According to DFT-r2SCAN, SrPdGa3 (Cmcm) has a ρ_a(300 K) of 21 μΩ cm, a 300 K resistivity in the b direction of 27 μΩ cm and a ρ_c(300 K) of 19 μΩ cm.
According to DFT-r2SCAN, Dy2Cu(SO4)2(TeO3)2 (P-1) (at 300 K) has a median mean free path of heat-carrying phonons of 21 nm, a thermal-conductivity-weighted median phonon group velocity of 2.4 km/s and a median lifetime of heat-carrying phonons of 8.2 ps.
According to HSE06+SOC, CB electrons in GaGeAsS (P3m1) has a Seebeck coefficient (1e+18 cm⁻³ doping, 900 K) of -691 μV K⁻¹, a Seebeck coefficient (1e+19 cm⁻³ doping, 900 K) of -493 μV K⁻¹, a Seebeck coefficient (1e+20 cm⁻³ doping, 900 K) of -300 μV K⁻¹ and a Seebeck coefficient (1e+21 cm⁻³ doping, 900 K) of -129 μV K⁻¹.
At the DFT-r2SCAN level, BaLa2CoS5 (I4/mcm) shows a 1D u_rms(Ba) at 0 K of 0.043 Å, a 1D u_rms(La) at 0 K of 0.036 Å, a 1D u_rms(Co) at 0 K of 0.045 Å and a 1D u_rms(S) at 0 K of 0.056 Å.